{"formula": "HfZrTiTe₆", "sg": "#8", "case": "freestanding sheet, 1-layer", "xc": "r²SCAN+D3(BJ)", "computed band gap E_g [eV]": 0.00}